compound  space group  system  functional  result
Cs₃Tl₂GaO₆  C2/m  -  HSE  bulk modulus 90 GPa
V₆WSi  Pm3̄  neutral vanadium vacancy (Vac_V), 32-site supercell  HSE  density of electronic states g(E) within roughly 0.4 eV on either side of the Fermi level 0.664 states/eV per atom